Calculated properties

Calculations on BaYAlTiO6 [Pc] with DFT-r2SCAN yield an atomic volume of 11.5 A^3/atom.